Simulation summary

| crystal | space group | theory | average Bader charge of Ti [e] | average Bader charge of Cl [e] |
|---|---|---|---|---|
| TiCl₄ | P2₁/c, No. 14 | r2SCAN+rVV10 | 2.02 | -0.51 |